DFT results

When AgBi2US6 (R3) is calculated with r2SCAN+rVV10 shifted to the HSE06 gap, the calculated excess of the optical onset over the energy gap is 0.29 eV, the direct absorption onset at α = 10 μm⁻¹ is 2.64 eV, the optical absorption coefficient for vertical transitions at a wavelength of 589 nm is 0.00 per μm and the maximum theoretical PV efficiency for a 0.5-micrometer-thick absorber (direct absorption only) is 12.4 %. When SrBi2SnS6 (R3) is calculated with r2SCAN+rVV10 shifted to the HSE06 gap, the calculated excess of the optical onset over the energy gap is 0.42 eV, the direct absorption onset at α = 10 μm⁻¹ is 2.31 eV, the optical absorption coefficient for vertical transitions at a wavelength of 589 nm is 0.00 per μm and the maximum theoretical PV efficiency for a 0.5-micrometer-thick absorber (direct absorption only) is 15.0 %. When Tl2Ag2PtO6 (C2/m) is calculated with r2SCAN shifted to the HSE06 gap, the calculated excess of the optical onset over the energy gap is 0.68 eV, the direct absorption onset at α = 10 μm⁻¹ is 3.08 eV, the optical absorption coefficient for vertical transitions at a wavelength of 589 nm is 1.2 per μm and the maximum theoretical PV efficiency for a 0.5-micrometer-thick absorber (direct absorption only) is 14.8 %. When Tm3CuO6 (P-1) is calculated with r2SCAN shifted to the HSE06 gap (remark: 4f levels left out), the calculated excess of the optical onset over the energy gap is 0.32 eV, the direct absorption onset at α = 10 μm⁻¹ is 2.86 eV, the optical absorption coefficient for vertical transitions at a wavelength of 589 nm is 0.00 per μm and the maximum theoretical PV efficiency for a 0.5-micrometer-thick absorber (direct absorption only) is 10.9 %. We ran r2SCAN+rVV10 shifted to the HSE06 gap on MgHg2Se2S (Cmc21) and found that its calculated excess of the optical onset over the energy gap is 0.06 eV, its direct absorption onset at α = 10 μm⁻¹ is 2.59 eV, its optical absorption coefficient for vertical transitions at a wavelength of 589 nm is 7.1 per μm and its maximum theoretical PV efficiency for a 0.5-micrometer-thick absorber (direct absorption only) is 31.2 %. When TiW(PO4)3 (R3c) is calculated with r2SCAN+U shifted to the HSE06 gap, the calculated excess of the optical onset over the energy gap is 0.32 eV, the direct absorption onset at α = 10 μm⁻¹ is 3.65 eV, the optical absorption coefficient for vertical transitions at a wavelength of 589 nm is 2.0 per μm and the maximum theoretical PV efficiency for a 0.5-micrometer-thick absorber (direct absorption only) is 14.9 %. We ran r2SCAN shifted to the HSE06 gap on HfH2Po (R3m) and found that its calculated excess of the optical onset over the energy gap is 0.58 eV, its direct absorption onset at α = 10 μm⁻¹ is 1.20 eV, its optical absorption coefficient for vertical transitions at a wavelength of 589 nm is 44 per μm and its maximum theoretical PV efficiency for a 0.5-micrometer-thick absorber (direct absorption only) is 11.1 %. When C13H8Co2MoO7 (P-1) is calculated with r2SCAN+rVV10 shifted to the HSE06 gap, the calculated excess of the optical onset over the energy gap is 0.10 eV, the direct absorption onset at α = 10 μm⁻¹ is 2.51 eV, the optical absorption coefficient for vertical transitions at a wavelength of 589 nm is 0.00 per μm and the maximum theoretical PV efficiency for a 0.5-micrometer-thick absorber (direct absorption only) is 11.7 %.